First-principles data

ωB97M-V//ωB97X-D3(BJ) run on RuO3⁺ + F + 2e⁻ channel in electron ionization of gaseous RuO3F (remark: not checked against measurements; the double hybrid and the other functionals disagree) finished: 0 K thermochemical limit for the reaction = 13.97 eV
r2SCAN run on monoclinic hafnium oxide, Vac_O-La_Hf associate, charge state +1, at the O site coordinated by 3 Hf at 2.04–2.14 Å (remark: such values missed their lab check) finished: O 1s binding energy shift from the defect-free crystal in the initial-state approximation, for one atom 3.0 Å from the defect centre (highest value of 3 site types at this distance) = 0.84 eV, initial-state O 1s core-level binding energy shift relative to pristine bulk for an atom 3.2 Å from the defect center (3rd highest value among 3 inequivalent site types at that distance) = -0.12 eV, initial-state O 1s core-level binding energy shift relative to the pristine crystal for an atom 3.2 Å from the defect center (2nd highest value among 3 inequivalent site types at that distance) = -0.05 eV, O 1s binding energy shift from the defect-free crystal in the initial-state approximation, for one atom 3.2 Å from the defect centre (highest value of 3 site types at this distance) = 0.28 eV, O 1s EB(defective) − EB(pristine) in the initial-state picture for an atom 3.9 Å from the defect centre = 0.28 eV, O 1s EB(defective) − EB(pristine) in the initial-state picture for an atom 4.5 Å from the defect centre = 0.49 eV
harmonic transition-state theory on RPBE//rev-vdW-DF2 run on splitting of CH2NH2* into co-products CH2* and NH2* on the (111) face of molybdenum finished: log10 of the forward rate constant in s⁻¹ at 200 °C = 6.0, log10 of the forward rate constant in s⁻¹ at 300 °C = 7.4, log10 of the forward rate constant in s⁻¹ at 400 °C = 8.3, 300 °C reverse rate constant per site at unit coverages, log10(k/s⁻¹) = -1.1
LAK on r²SCAN geometries run on amorphous indium gallium zinc oxide with an atomic ratio of In:Ga:Zn = 4:1:1, In atom (bonded to 4 O; to 5 O without the defect; 2.49 Å from the defect) at an O vacancy (charge +2; the missing O was bonded to 3 In and 1 Ga; nearest metals Ga at 1.6 Å, In at 2.1 Å, In at 2.5 Å, In at 2.8 Å and In at 3.3 Å) (remark: such values missed their lab check, which had only other elements; a learned potential made the glass) finished: C_Q (e²qQ/h) of ¹¹⁵In = 355 MHz
r²SCAN+rVV10 run on 4-atom Ta cluster on bare θ-TaN(0001), ending in Ta, lowest-energy isomer identified, without surface reaction (remark: this method missed its lab check; the program warned about an electronic state; the slab's magnetism may be an artefact) finished: Eb/n relative to isolated adatoms (positive = attractive) = 0.54 eV, ΔE for detaching one adatom to infinite separation on the surface = 0.84 eV, ΔE per atom relative to bulk metal = 0.72 eV, binding energy per atom relative to free atoms (positive = bound) = 7.59 eV, dissociation energy into adsorbed 2-atom and 2-atom clusters = 0.84 eV
RPBE ΔSCF on r²SCAN+rVV10 geometries run on RuAl(110) (clean surface), surface Ru atom (bonded to 6 Al and 4 Ru, and to 2 C of the adsorbate; 0.2 Å above the adsorbate-free surface's top heavy atom) beside reacted tricarbonyl(2,3-dimethylbutadiene)ruthenium (split into C8H10O2Ru (on Al and Ru) and CO (on Ru)), 1.00 nm⁻² coverage (remark: its lab check passed, but had no case like this; other products may be lower) finished: ΔEB(Ru 3d5/2) relative to the substrate line = 0.68 eV
r²SCAN on HSE06 geometries run on 4H-silicon carbide (space group P63mc, #186), H_i-O_C associate, 4H polytype, charge 0, spin 1/2, on the quasi-cubic site of C, about C1 symmetry, nucleus: Si with 1 H at 1.55 Å and 3 C at 1.86 to 1.90 Å, 3.29 Å from the atom with the most spin (remark: this charge is never the stable one) finished: N↑ − N↓ in the atom's Voronoi cell = 0.119 electrons
DD-PBE0 run on N_O defect in amorphous In2O3, on the site of a host O formerly bound to In (2.17 Å), In (2.18 Å), In (2.29 Å) and In (2.37 Å) (remark: a learned potential made the glass; not checked against measurements, and a related check on crystals missed; a single hole may be bound too weakly; one site in one model) finished: effective correlation energy U = -0.11 eV
r²SCAN+rVV10 run on tetragonal PbTiO3(001) film (space group P4mm) between two short-circuited SrO-terminated SrRuO3(001) electrodes, 17 cation planes thick, ending in TiO2, cubic perovskite SrRuO3 strained to fit the film, abrupt single-domain model, planes counted from the interface that the polarization points away from (remark: not checked against measurements) finished: out-of-plane polar displacement of cations relative to anions in cation layer 13 = 0.17 Å, out-of-plane polar displacement of cations relative to anions in cation layer 14 = 0.19 Å, out-of-plane polar displacement of cations relative to anions in cation layer 15 = 0.17 Å, out-of-plane polar displacement of cations relative to anions in cation layer 16 = 0.20 Å, out-of-plane polar displacement of cations relative to anions in cation layer 17 = 0.13 Å
HSE06 run on gamma-InSe (space group R3m), P on Se's site, on the 3a site with 3 In neighbours at a mean 2.65 Å finished: distance between P and its nearest neighbor In in the 0 charge state = 2.51 Å, P off-site displacement, q = 0 = 0.05 Å
ωB97M-V//ωB97X-D3(BJ) run on gas-phase reaction HfCpCl3 + cyclo[NHSiH2NHSiH2] → Hf(NHSiH2NHSiH2(cyclo[CHCHCHCHCH]))Cl3, second reactant: a molecular model of a silazane ring of two Si; surface modeled: silicon nitride (remark: not checked against measurements; another of the model's groups binds in the highest saddle, which may lie too low; a structure keeps a stray imaginary mode) finished: activation enthalpy at 298 K relative to the separated reactants on the singlet surface = 81.2 kJ/mol
transition-state theory with Eckart tunneling on PW6B95-D3(BJ)//ωB97X-D3(BJ) run on gas-phase silylation Al(CH3CH(CH3)O)(CH3)2 + Si2H6 → Al(SiH3)(CH3)2 + SiH3OCH(CH3)2 (remark: not checked against measurements) finished: log10(k∞/cm³ molecule⁻¹ s⁻¹) at 100 °C = -21.1, log10(k∞/cm³ molecule⁻¹ s⁻¹) at 200 °C = -20.0, log10(k∞/cm³ molecule⁻¹ s⁻¹) at 300 °C = -19.2, log10(k∞/cm³ molecule⁻¹ s⁻¹) at 400 °C = -18.7
r²SCAN+rVV10 run on ferroelectric t-BaTiO3(001) (P4mm) between (001)-oriented platinum plates with no voltage across them, 17 cation-containing layers, TiO2 facing the electrodes, film at -1% equibiaxial strain, face-centred cubic Pt strained into registry with it, atomically abrupt, monodomain (remark: not checked against measurements; sensitive to the k-mesh; carriers spilled into the film in r2SCAN+rVV10, so barriers and fields reflect a pinned band edge, not the interface) finished: electric displacement at the centre of the film = 31.8 μC/cm2
rev-vdW-DF2//r²SCAN+rVV10 run on otherwise H-covered Si(001)-2×1, reaction Si3H8(g) → Si2H5* + SiH3* (dissociative adsorption) at neighbouring atoms of two dimers in one row (bare Ge and bare Ge), 2.36 nm² cell (remark: r2SCAN+rVV10 missed its lab check on barriers) finished: activation barrier relative to the adsorbed state = 0.31 eV, ETS relative to separated reactants = -0.38 eV, reverse barrier = 1.89 eV, maximum uphill energy along the reaction pathway, from any state to any later one = 0.31 eV
PBEsol on HSE06 geometries run on A-lanthanum oxide, O_i center, charge +1, spin 1/2, about Ci symmetry, nucleus: La with 7 O at 2.28 to 2.73 Å, 2.55 Å from the atom with the most spin, mean of 2 alike (remark: this charge is never the stable one) finished: N↑ − N↓ in the atom's Voronoi cell = 0.011 electrons
r²SCAN+rVV10 run on wurtzite-structure ZnO with 4.17% of its cation sites occupied by Be, fully relaxed, single Zn46Be2O48 SQS, single domain finished: piezoelectric tensor component e33 at fixed internal coordinates = -0.68 C m⁻², e33^int = 1.99 C m⁻², elastic stiffness coefficient C33, clamped-ion contribution = 321 GPa